We ran HSEsol on La$_6$Zn$_2$O$_6$Te$_2$Se$_3$ (I-4m2) and found that its computed direct gap E$_g$^dir is 2.35 eV and its density is 6.40 g/cm^3.

When Rb$_3$LaIrO$_6$ (R-3c) is calculated with GGA-PBEsol, the computed direct gap E$_g$^dir is 0.56 eV.

We ran HSE on SnO2 (P321) and found that its computed direct gap E$_g$^dir is 2.88 eV. Experiment gives SnO2 (P42/mnm) a band gap of 3.6 eV (n-type).

We ran HSE on Rb$_2$Zn$_3$Sn$_2$S$_8$ (Cccm) and found that its computed direct gap E$_g$^dir is 2.95 eV and its bandgap calculated with spin–orbit coupling (SOC) is 2.95 eV.

We ran r²SCAN on CaAl$_2$O$_4$ (P2$_1$/c) (NSP calculation) and found that its computed direct gap E$_g$^dir is 5.29 eV.

We ran HSE on SrSi$_4$O$_9$ (P321) and found that its computed direct gap E$_g$^dir is 6.63 eV.

When PbThO$_4$ (Pca2$_1$) is calculated with HSE06+D3, the computed direct gap E$_g$^dir is 2.31 eV, the bandgap calculated with spin–orbit coupling (SOC) is 2.18 eV, the density is 10.07 g/cm^3 and the energy relative to the most stable decomposition products is 35 meV atom⁻¹.

When Ca$_4$Cd$_3$ZnHf$_8$O$_{24}$ (P-1) is calculated with HSE, the computed direct gap E$_g$^dir is 5.40 eV.

We ran HSE on ThHfO$_4$ (P2/c) and found that its computed direct gap E$_g$^dir is 6.47 eV.

When HgZnO$_2$ (R-3m) is calculated with HSE, the computed direct gap E$_g$^dir is 2.31 eV.

We ran HSE on Yb$_2$GeS$_4$ (Pnma) and found that its computed direct gap E$_g$^dir is 1.09 eV.

We ran HSE on Be$_5$Sb$_2$Te$_4$ (C222$_1$) and found that its computed direct gap E$_g$^dir is 2.11 eV and its bandgap calculated with spin–orbit coupling (SOC) is 1.86 eV.